crystal & space group & case & method & remark & result \\
\hline
C$_{8}$H$_{12}$Cl$_{4}$N$_{4}$O$_{2}$V$_{2}$ & P-1 & at a pressure of 0.5 GPa & SCAN+rVV10 & - & maximum spin magnetic moment on a single atom 1.007 Bohr magnetons \\
Sr$_{2}$FeTaO$_{6}$ & Fm-3m & - & r2SCAN+SOC & - & maximum spin magnetic moment on a single atom 4.139 Bohr magnetons; maximum absolute local orbital moment 0.013 Bohr magnetons \\
F$_2$I$_2$Ru & Cmmm, no. 65 & - & DFT (LDA) & not the ground state & maximum spin magnetic moment on a single atom 0.344 Bohr magnetons \\
Cu$_{2}$CoI$_{4}$ & Fmm2 & - & SCAN0 & - & maximum spin magnetic moment on a single atom 2.653 Bohr magnetons \\